{"compound": "amorphous SiO2 slab bearing 4.1 OH per square nanometer of surface", "system": "band of the skeletal bend at N bonded to two C and Hf (mixed with the skeletal bend at Hf bonded to two N and two O; one mode per cell) at the reacting site before the step O-H* + (O)2Hf(NEtMe)2* → (O)3Hf(NEtMe)* + HNEtMe (earlier: Hf(NEtMe)4 binds at O-H and loses NEtMe as HNEtMe, then the grafted group loses NEtMe as HNEtMe to another O-H), 1.5 nm² cell", "method": "r2SCAN+rVV10", "remark": "not checked against measurements; one small patch, and a learned potential made the glass", "infrared intensity per cell for polarization perpendicular to the surface [km/mol]": 4.5}